formula; space group; system; functional; remark; result
As2PdY2(11-20) surface; P63mc, no. 186; 4.2 Å slab; r²SCAN; -; ionization potential 4.32 eV
half-Heusler RhScTe; -; -; MACE-MPA-0+D3(BJ) (machine-learned potential); -; volume 20.1 Å³/atom
MgSnZn2O4; Cm; -; HSE12; doubtful; mh* (harmonic average over directions) 2.030 mₑ
AlAsInP; P-4m2, no. 115; neutral arsenic antisite on the phosphorus site (AsP), supercell of 32 atoms; GGA-PBEsol; -; "calculated largest gap near EF 1.086 eV; calculated energy gap between occupied and unoccupied states 1.086 eV"
Au4In4Se5Te3; P1, no. 1; -; HSE; -; mean separation ⟨d⟩ between selenium and its 3 closest neighbors 2.582 angstrom
Ge4Ni7Y3; C2/m, no. 12; neutral yttrium vacancy defect (VY) (site 2 of 2), vs. pure elements, 28 atoms/cell; GGA-PBEsol; -; ΔEf 4.04 eV
diplatinum silicide; P-62m, no. 189; -; optB88-vdW; -; density of states within about 0.4 eV of the Fermi energy 0.224 states/eV per atom
Zr3NbN4; R-3m; -; optB88-vdW; doubtful: it includes the strain energy of another functional's geometry; formation energy per atom -1.81 eV/atom
Al4As3GaP2; Imm2, no. 44; neutral phosphorus vacancy defect (VP) (next to 4 Al), supercell of 30 atoms; r²SCAN; -; "average outward movement of the atoms coordinating the defect site -0.191 angstrom; maximum displacement of a host atom from its unrelaxed position 0.262 angstrom"
Cd4AlGa3Bi4Te4; R3m; -; r²SCAN; -; "crystal density 6.282 g/cc; ⟨dNN⟩ 2.740 angstrom; length of lattice vector a 9.080 angstrom; c lattice constant 22.57 angstrom; mean separation ⟨d⟩ between gallium and its 4 closest neighbors 2.742 angstrom; mean separation ⟨d⟩ between aluminum and its 4 closest neighbors 2.739 angstrom"
In3Ni(1 0 0) surface; P42/mnm, no. 136; 16.9 Å slab; HSEsol; doubtful: it includes the strain energy of another functional's geometry; E_surf 0.91 J m-2
AuO3Ra2; Immm, no. 71; -; PET-MAD-S 1.6 (machine-learned potential); -; volume 19.8 Å³/atom
BaCaGa2Zn2; P-3m1, no. 164; aluminum replacing gallium (AlGa), 1/8 substitution; r2SCAN+rVV10+SOC; -; density of states within about 0.4 eV of the Fermi energy 0.448 states/eV per atom
HfNi2Si2; I4/mmm, no. 139; gallium replacing nickel (GaNi), 1/10 substitution; r²SCAN; -; substitutional energy 1.58 eV
AgS3ScSn(0 1 0) surface; Cmcm, no. 63; 20.5 Å slab; GGA-PBEsol; -; electron affinity 4.29 eV
strontium stannate; Imma, no. 74; rhenium replacing strontium (ReSr), 1/8 substitution; GGA-PBEsol; -; substitutional energy 9.18 eV
Mn2Pd9Al; P4/mmm; neutral Pd vacancy (site 2 of 4), 48-atom cell; GGA-PBEsol; -; "density of states within about 0.4 eV of the Fermi energy 0.847 states/eV per atom; spin polarization near the Fermi level 9.30 %; total magnetic moment per cell 33.91 Bohr magnetons; largest on-site spin moment 3.889 Bohr magnetons"
ordered Hf0.875Ti0.125C; C2/m, no. 12; -; r²SCAN; -; "length of lattice vector a 11.29 angstrom; b 6.518 angstrom; c lattice constant 5.641 angstrom"
Hf2In; P21/m, no. 11; -; HSEsol; -; density of states within about 0.4 eV of the Fermi energy 0.545 states/eV per atom
neptunium(1 0 0) surface; P4/nmm, no. 129; 4.6 Å slab; GGA-PBEsol; -; density of states within about 0.2 eV of the Fermi energy 3.812 states/eV per atom
NaAuC2; P4/mmm; (110) surface, 5.3 Å film; HSE; -; "⟨dNN⟩ 1.789 angstrom; distance between the top and bottom atomic planes of the slab 2.882 angstrom; closest atom–atom distance 1.236 angstrom"
K3O9ScTa2; P-3m1, no. 164; -; HSE; -; "elastic modulus C33 244.0 GPa; elastic modulus C44 105.3 GPa; isotropic Poisson ratio (VRH) 0.256"
Cu3NiTe4; P-43m, no. 215; phosphorus replacing tellurium (PTe), 1/16 substitution; PET-OMat-S (machine-learned potential); -; substitutional energy 0.39 eV
Mg2PbSe2Te; Cmc21, no. 36; -; LDA; -; mh* (harmonic average over directions) 0.964 mₑ